First-principles data

When AcCu₃O₄ (Pm3̄n) is calculated with r2SCAN, the average volume per atom is 12.5 Å³ per atom.
When sulvanite Cu₃NbTe₄ (P4̄3m) is calculated with DD-r2SCANH with spin-orbit coupling, the DD-r²SCANH direct–fundamental gap difference E_g,dir − E_g is 0.55 eV.
When Mg₇AlO₇ (P4/mmm) is calculated with r2SCAN, the bulk modulus B is 142 GPa.
We ran r2SCAN on Pt₇Cu₃Al₂ (C2/m) and found that its magnetic moment per atom is 0.00 Bohr magnetons per atom.
We ran r2SCAN+rVV10 on RbBr (Cmcm) and found that its degree of elongation of the equilibrium particle shape is 1.12, its flatness of the Wulff construction is 1.07, its percentage of total facet area from the dominant form in the equilibrium morphology is 50 %, its surface energy weighted by Wulff facet area fractions is 0.22 J m-2, its formation energy of a 5-nanometer particle is -1.899 eV per atom and its sphericity of the equilibrium crystal shape is 0.92.
We ran r2SCAN+rVV10 on ZnInAsSe₃ (Pmn2₁) and found that its ΔH_f is -0.38 eV per atom.
When the (01-13) surface of NaSrCaNF2 (P3m1) is calculated with r2SCAN, the surface energy is 0.58 J m-2.
We ran r2SCAN+rVV10 on the (0001) surface of SiSe2 (P-3m1) and found that its ionization energy is 5.95 eV.